First-principles data

formula, system, functional, remark, Arrhenius activation energy for molecular desorption (250 °C) [eV], log10 of the attempt frequency for molecular desorption in s⁻¹ at 250 °C, log10 k_des (k_des in s⁻¹) for desorption of the intact molecule at 150 °C, log10 k_des (k_des in s⁻¹) for desorption of the intact molecule at 250 °C, log10 k_des (k_des in s⁻¹) for desorption of the intact molecule at 350 °C, log10 k_des (k_des in s⁻¹) for desorption of the intact molecule at 450 °C
amorphous Al₂O₃ surface bearing 7.2 OH groups per nm², "pinacolborane adsorbed, 1.11 nm² of surface per supercell", transition-state theory on r2SCAN+rVV10, not checked against measurements; includes a surface proton's move; one patch of a glass that a learned potential made; the slab has a lower form, 1.23, 18.5, 3.7, 6.6, 8.5, 9.8